{"formula": "Fe1 Ru1", "sg": "Pm-3m", "case": "+2% (001) biaxial strain", "xc": "CHGNet 0.3.0 (machine-learned potential)", "energy relative to the unstrained structure [meV/atom]": -1.491, "average in-plane stress (tensile positive) [GPa]": -0.735}
{"formula": "Bi2 Ge2 Te5", "sg": "R3m", "case": "+2% (0001) biaxial strain, out-of-plane dimension fixed", "xc": "rev-vdW-DF2", "energy relative to the unstrained structure [meV/atom]": 6.308, "average in-plane stress (tensile positive) [GPa]": 1.580}
{"formula": "ScIn2AlO6", "sg": "R3", "case": "+2% uniaxial strain along [0001]", "xc": "MACE-MPA-0 (machine-learned potential)", "energy relative to the unstrained structure [meV/atom]": 2.854, "uniaxial normal stress (compression negative) [GPa]": 4.003}
{"formula": "tetragonal perovskite PTO", "case": "+0.8% (001) biaxial strain", "xc": "MACE-MPA-0+D3(BJ) (machine-learned potential)", "energy relative to the unstrained structure [meV/atom]": 0.632, "average in-plane stress (tensile positive) [GPa]": 1.055}
{"formula": "Bi1 In1 Sb4 Te9", "case": "two-dimensional crystal, biaxial strain ε∥ = -1.6%", "xc": "PET-MAD-S 1.6 (machine-learned potential)", "energy relative to the unstrained structure [meV/atom]": 3.617, "mean normal membrane stress (tension positive) [N/m]": -1.169}
{"formula": "cubic Rb3Bi", "case": "-1.6% axial strain in the [110] direction", "xc": "DFT (r2SCAN)", "energy relative to the unstrained structure [meV/atom]": 0.524, "uniaxial normal stress (compression negative) [GPa]": -0.225}
{"formula": "B2 O7 Pb1 Sc2", "sg": "R32", "case": "[0001] axis strained by +2%, remaining dimensions unchanged", "xc": "DFT (r2SCAN)", "energy relative to the unstrained structure [meV/atom]": 1.954, "uniaxial normal stress (compression negative) [GPa]": 2.214}
{"formula": "YScInN3", "sg": "Imm2", "case": "-2.4% biaxial strain in the (001) plane", "xc": "PET-OMAD-S (machine-learned potential)", "energy relative to the unstrained structure [meV/atom]": 16.99, "average in-plane stress (tensile positive) [GPa]": -9.183}
{"formula": "Cd2 Mg1 Se3", "sg": "P3m1", "case": "+4.5% axial strain in the [1-100] direction", "xc": "DFT (PBE)", "remark": "doubtful: it includes the strain energy of another functional's geometry", "energy relative to the unstrained structure [meV/atom]": 1.797}
{"formula": "anatase (titania)", "case": "+1% (001) biaxial strain", "xc": "GFN1-xTB (tight binding)", "energy relative to the unstrained structure [meV/atom]": 1.329, "average in-plane stress (tensile positive) [GPa]": 2.088}
{"formula": "CuAu-ordered GaInP2", "sg": "P-4m2", "case": "+1.6% biaxial strain in the (001) plane", "xc": "PET-OMat-S (machine-learned potential)", "energy relative to the unstrained structure [meV/atom]": 3.677, "average in-plane stress (tensile positive) [GPa]": 1.534}
{"formula": "ordered Mg0.5Zn0.5O", "sg": "Cm", "case": "-1% (010) biaxial strain", "xc": "rigid-ion Morse (force field)", "energy relative to the unstrained structure [meV/atom]": 0.882, "average in-plane stress (tensile positive) [GPa]": -1.167}
{"formula": "tin(IV) sulfide", "case": "two-dimensional crystal, +4% uniaxial strain along the shortest lattice vector, other dimensions fixed", "xc": "r2SCAN+D3(BJ)", "energy relative to the unstrained structure [meV/atom]": 13.99, "uniaxial membrane stress (negative in compression) [N/m]": 2.745}
{"formula": "Ga3 O6 Sc1", "sg": "Cm", "case": "-3.6% (001) biaxial strain, out-of-plane dimension fixed", "xc": "DFT (PBEsol)", "energy relative to the unstrained structure [meV/atom]": 36.06, "average in-plane stress (tensile positive) [GPa]": -14.49}
{"formula": "Sn2SiGeO8", "sg": "P1", "case": "+0.8% biaxial strain in the (010) plane", "xc": "DFT (r2SCAN)", "energy relative to the unstrained structure [meV/atom]": 0.345, "average in-plane stress (tensile positive) [GPa]": 0.384}
{"formula": "Al1 Ga2 In2 P5", "sg": "Cm", "case": "-2% (010) biaxial strain", "xc": "PET-OMat-S (machine-learned potential)", "energy relative to the unstrained structure [meV/atom]": 8.430, "average in-plane stress (tensile positive) [GPa]": -3.013}